Simulation summary

- tetragonal Mn2RhSn [I-4m2]: r2SCAN meta-GGA volume 15.7 Å³ per atom
- CeICl [P63mc]: r2SCAN+U volume 36.2 Å³ per atom
- orthorhombic CoLaGeO₅ [Pbam], spin-unpolarized: r2SCAN+U+rVV10 volume 11.4 Å³ per atom
- cubic MoN₉ [Pm3̄m]: r2SCAN meta-GGA volume 26.5 Å³ per atom